First-principles data

At the r2SCAN ΔSCF on r2SCAN+rVV10 geometries level, a Si atom (in SiH2; bonded to 2 H, and to 2 O of the surface) of the adsorbed product of the step O-H* + O-SiH2Cl* → (O)2SiH2* + HCl (earlier: SiH2Cl2 binds at O-H and loses Cl as HCl) on (2×1)-reconstructed Si(100) surface with one Si–OH and one Si–H per dimer, all Si–OH on the same side of the row (adsorbate coverage of 0.85 per nm²) (remark: its lab check passed, but had no case like this; the surface is metastable, as it has a lower form; the product may have lower forms) shows a core-level Si 2p3/2 binding energy (from the vacuum level of the adsorbate-free surface, calibrated to one measured line) of 106.40 eV, a core-level Si 2p3/2 binding-energy shift (relative to the substrate's own line) of 2.83 eV, an initial-state part of the Si 2p3/2 shift (relative to the substrate's own line) of 0.82 eV and a final-state (screening) part of the Si 2p3/2 shift (relative to the substrate's own line) of 2.01 eV. According to HSE06 ΔSCF on r2SCAN+rVV10 geometries, a Si atom (bonded to 3 C and N; Si-C 1.85 to 1.89 Å, Si-N 1.89 Å) of intact adsorbed SiMe3(NHSiMe3) on clean β-Si$_{3}$N$_{4}$(0001) surface (adsorbate coverage of 0.67 per nm²) (remark: its lab check passed, but had no case like this; the surface is metastable, as it has a lower form; at best metastable, as a reacted form is lower) has a core-level Si 2p3/2 binding energy (from the vacuum level of the adsorbate-free surface, calibrated to one measured line) of 107.31 eV and a core-level Si 2p3/2 binding-energy shift (relative to the substrate's own line) of 0.50 eV. At the r2SCAN ΔSCF on r2SCAN+rVV10 geometries level, a surface Si atom (bonded to Cl and 2 Ge, and to N of the adsorbate; 1.9 Å below the adsorbate-free surface's top heavy atom) beside reacted NF3 (split into FN (on Ge and Si), F (on Si) and F (on Ge)) on Si$_{0.5}$Ge$_{0.5}$(100)-(2×1):Cl with one Cl per dimer atom (adsorbate coverage of 0.82 per nm²) (remark: one random arrangement of the alloy; other products may be lower) shows a core-level Si 2p3/2 binding energy (from the vacuum level of the adsorbate-free surface, calibrated to one measured line) of 106.46 eV, a core-level Si 2p3/2 binding-energy shift (relative to the substrate's own line) of 1.15 eV, an initial-state part of the Si 2p3/2 shift (relative to the substrate's own line) of 0.65 eV and a final-state (screening) part of the Si 2p3/2 shift (relative to the substrate's own line) of 0.50 eV.